Calculated properties

We ran HSE06 hybrid DFT on Hf-site W in o-hafnium oxide in Pca2<sub>1</sub> (charge -1, spin 3/2, about C1 symmetry, nucleus: O with 2 Hf at 2.01 to 2.11 Å and 1 W at 2.07 Å, 2.07 Å from the atom with the most spin) (remark: the electron may be partly the host's own) and found that its isotropic ¹⁷O hyperfine coupling a is -1.84 MHz, its axial ¹⁷O hyperfine coupling b (A∥ = a + 2b) is 2.24 MHz, its net spin on the atom (in its Voronoi cell) is 0.111 electrons and its net p spin on the atom (in its PAW sphere) is 0.023 electrons.
When an ordered monolayer of the phosphonic acid C11H25O4P (R-PO(OH)2 → RPO3H* + ½ H2, R = 11-hydroxyundecyl) on bare (100)-oriented TiN surface (3.74 molecules per nm², 1 per cell) is calculated with rev-vdW-DF2 (remark: not checked against measurements), the reaction energy per molecule (from the uncoated surface and the gas, negative if favourable) is -3.98 eV, the reaction energy per area (from the uncoated surface and the gas, negative if favourable) is -14.9 eV/nm² and the work function of the uncoated surface is 3.20 eV.
We ran harmonic transition-state theory on optB88-vdW//rev-vdW-DF2 on the reaction Ru(dmpd)2* → Ru(CH3C(CH)CHC(CH2)CH3)(dmpd)* + H* on Ru(10-15) precovered with 5.9 O per nm² (1.69 nm² cell, dmpd: 2,4-dimethylpentadienyl) (remark: the same calculation in rev-vdW-DF2 missed its lab check on clean surfaces' barriers; the layer rearranges into a higher form than its reference, and a lower one may exist; the search may have missed a lower arrangement of the layer; may be too fast, as any rise to the separated fragments isn't counted) and found that its log10 of the forward rate constant in s⁻¹ (200 °C) is 8.5, its log10 of the forward rate constant in s⁻¹ (300 °C) is 9.4, its log10 of the forward rate constant in s⁻¹ (400 °C) is 9.9 and its log10 of the reaction probability per collision from the gas (300 °C, if the layer doesn't block it) is 0.0.
When P-site Ga in indium phosphide (in its lowest form at each charge) is calculated with r2SCAN meta-GGA, the lowest principal value of the elastic dipole (positive if it expands the crystal) (charge -1, Fermi level at the valence band top) is 1.3 eV, the middle principal value of the elastic dipole (positive if it expands the crystal) (charge -1, Fermi level at the valence band top) is 4.8 eV and the highest principal value of the elastic dipole (positive if it expands the crystal) (charge -1, Fermi level at the valence band top) is 4.8 eV.
We ran rev-vdW-DF2 on the reaction Al(Me-amd)(CH3)* → Al(CH3)* + Me-amd* on Co(0001) (Me-amd: N,N'-dimethylacetamidinate) (remark: this method puts whole depositions too far uphill) and found that its reaction energy (each species adsorbed separately) is 0.18 eV.
We ran RPBE//r2SCAN+rVV10 on the reaction OH(surface) + HBr(g) → Br(surface) + H2O(g) on GaN (0001) face bearing H<sub>2</sub>O on one in four first-layer Ga atoms and OH on all the others, once Br has displaced 8.6 OH/nm² (1.05 nm² cell) (remark: not checked against measurements; a rebuilt layer, which a real surface needn't reach; the polar slab has an unscreened field; the starting surface has a lower form) and found that its mean reaction energy (from zero up to this coverage) is -0.27 eV and its mean reaction energy (from 5.7 per nm² up to this coverage) is 0.38 eV.
We ran r2SCAN meta-GGA on an O atom (bonded to 1 In, 1 Ga and 2 Zn; 3.36 Å from the defect) at interstitial H (charge +1; as a hydroxyl; nearest metals In at 2.7 Å, Zn at 2.9 Å, In at 3.0 Å, Zn at 3.0 Å and In at 3.0 Å) in amorphous oxide with a metal composition of In:Ga:Zn = 2:2:1 (remark: such values missed their lab check; a learned potential made the glass; includes a lasting rearrangement of the glass) and found that its quadrupole coupling C_Q of ¹⁷O is 3.25 MHz and its field-gradient asymmetry η is 0.39.
We ran RPBE on oxygen vacancy near the SiO<sub>2</sub>/Ge(001) interface (0.5 Å into the amorphous SiO2 from interface 1, total charge 0, reaction: Si-Ge + H2O → Si-OH + H-Ge) (remark: one path at one site in one model; may include a change elsewhere in the stack; more than one step, with one saddle converged; not checked against measurements) and found that its forward barrier is 1.45 eV and its reverse barrier is 1.14 eV.
When the gas-phase protolysis Ta(NH2)Cl4 + NH3 → Ta(NH2)2Cl3 + HCl is calculated with transition-state theory with Eckart tunneling on r2SCAN-D4//ωB97X-D3(BJ) (remark: the same calculation in ωB97M-V missed its lab check on rates), the log10 of the rate constant in cm³ molecule⁻¹ s⁻¹ (100 °C, high-pressure limit) is -20.0, the log10 of the rate constant in cm³ molecule⁻¹ s⁻¹ (200 °C, high-pressure limit) is -18.5, the log10 of the rate constant in cm³ molecule⁻¹ s⁻¹ (300 °C, high-pressure limit) is -17.6 and the log10 of the rate constant in cm³ molecule⁻¹ s⁻¹ (400 °C, high-pressure limit) is -16.8.
We ran DD-PBE0 on HSE06 geometries on C on O's site next to La on Zr's site in monoclinic ZrO2 in P21/c (charge 0, spin 1/2, on the O site with 4 Zr at a mean 2.21 Å, about C1 symmetry, nucleus: Zr with 6 O at 2.02 to 2.39 Å and 1 C at 2.15 Å, 2.15 Å from the atom with the most spin) (remark: the isotropic part is numerically unsure by about 3 MHz; the isotropic part lacks core polarization) and found that its isotropic ⁹¹Zr hyperfine coupling a is 9.81 MHz.
We ran DD-r2SCAN on Ga-site Pt in gallium phosphide (net spin 0 μB at charge -1 and 1 μB at charge -2) (remark: the spin is unsure) and found that its mass-weighted displacement ΔQ between the charge states (-1/-2) is 4.26 amu^½ Å and its largest displacement of an atom between the charge states (-1/-2) is 0.20 Å.
When the H interstitial at the SiO<sub>2</sub>/Si<sub>0.75</sub>Ge<sub>0.25</sub>(110) interface (Si<sub>0.75</sub>Ge<sub>0.25</sub> strained to Si) (0.2 Å into the Si0.75Ge0.25 from interface 1, bonded to 1 Si at charge +1, bonded to 1 Si at charge -1) is calculated with HSE06 hybrid DFT (remark: one site in one model; a metastable level; its rebonding leaves an atom further out short of a bond; its depth differs with its charge; this method missed its lab check; includes rebonding), the vertical level above valence band of Si0.75Ge0.25 (charge 0 to -1) is 1.29 eV, the relaxation energy after the vertical transition (charge 0 to -1) is 0.98 eV and the mass-weighted displacement ΔQ between the charge states (0/-1) is 11.3 amu^½ Å.
When a 6-layer MoS<sub>2</sub> with stacking sequence AbA-BcB-AbA-BcB-CaC-BcB (sites lettered from the bottom, anions in capitals) is calculated with HSE06 on r2SCAN+rVV10 geometries (remark: not checked against measurements), the valence band maximum relative to the vacuum above (at Γ) is -5.740 eV, the share of the valence band maximum on layer 1 from the bottom is 1 %, the share of the valence band maximum on layer 2 from the bottom is 8 %, the share of the valence band maximum on layer 3 from the bottom is 19 %, the share of the valence band maximum on layer 4 from the bottom is 33 % and the share of the valence band maximum on layer 5 from the bottom is 31 %.
When Mg at the Σ13(431)[-111] symmetric tilt GB in bcc Mo (substituting for Mo, 3.95 solute atoms per nm²) is calculated with PBEsol + Landauer transport (remark: the same calculation in r2SCAN missed its lab check on pure metals' clean boundaries; may not be converged), the specific resistance added to the clean boundary's is 0.185 fΩ m², the specific resistance is 0.956 fΩ m², the mean electron reflection probability is 53.9 % and the Landauer conductance per area is 0.5644 ×10¹⁵ S/m².
When an ordered alloy with Rh on 1 of 16 W sites in W in Im-3m (neutral W15Rh cell of symmetry Pm-3m) is calculated with r2SCAN meta-GGA, the mean lattice constant a (of the host's cell) is 3.160 Å.
When the reaction Ni(iPr-dad)* + O* → Ni* + CH3CH(CH3)NCH(O)CHNCH(CH3)CH3* on Ni(111) (iPr-dad: 1,4-diisopropyl-1,4-diazabutadiene) is calculated with r2SCAN+rVV10//rev-vdW-DF2 (remark: this method puts whole depositions too far uphill), the reaction energy (each species adsorbed separately) is 1.25 eV.